Computed values

compound & symmetry & case & functional & result & experiment \\
\hline
sillenite-type bismuth silicon oxide & - & - & HSE06 & net magnetic moment 0.0 μB per atom & - \\
SbSeI (antimony selenoiodide) & #62 & - & HSE06+D3 & theoretical band gap 2.0 eV & band gap = 1.7 eV \\
Sc3BO6 & #62 & - & DD-RSH-CAM & theoretical excess of the least direct gap over the band gap by DD-RSH-CAM 0.22 eV & - \\
HfS3 (hafnium trisulfide) & #11 & - & HSE06, on the structure from r²SCAN+rVV10, of the electrons alone, at long wavelengths & birefringence in HSE06 0.444; refractive index in HSE06 2.522 & - \\
TiFe3Bi3SrO12 & #146 & - & r²SCAN+U & density 7.49 g/cm³; energy above competing phases 17 meV/atom & - \\
Zn2Ag4Zr3 & #139 & - & r²SCAN, with independent particles & film's extinction coefficient k at 365 nm 2.31; film's refractive index n at 365 nm 2.21 & - \\
SnCdCu2Te3Se & #8 & - & r²SCAN+rVV10 & density 6.02 g/cm³; energy above competing phases 25 meV/atom; cohesive energy 3.19 eV/atom & - \\
Ta (tantalum) & #229 & (1 1 0) surface & r2SCAN & work function 4.8 eV & work function = 4.8 eV (bcc, single crystal, (110) face, thermionic emission) \\
ZrTaSi & Pnma & - & r2SCAN & resistivity at 300 K 32 μΩ cm & - \\
TaSe & #166 & - & Eliashberg theory (on r²SCAN's linear response, with PBEsol's spin-orbit correction) & product of λ and the phonons' mean square energy in r2SCAN, with any correction for spin-orbit coupling 84 meV²; logarithmic mean energy of the phonons that couple 9.6 meV & - \\
NiSbO4 & #109 & - & r2SCAN & net magnetic moment 0.2 μB per atom & - \\
Ru2Gd5O12 & #12 & - & r2SCAN & bulk modulus 162 GPa & - \\